Simulation summary

TASK predicts that a near-interface oxygen vacancy in the Al₂O₃/In-terminated InAs(001) stack (3.2 Å into the amorphous Al2O3 from interface 2, the lower cation-terminated (001) face of InAs against Al2O3, at a site bonded to 3 Al) (remark: one site in one model; one charge is only metastable; includes a wider rearrangement of the stack; a nearby site is lower; a lower state of another sort isn't counted; a lower structure may be missing; the same calculation in HSE06 missed its lab check) has a transition level above valence band of InAs (+2/+1) of 3.50 eV and a transition level above valence band of InAs (+2/0) of 2.00 eV.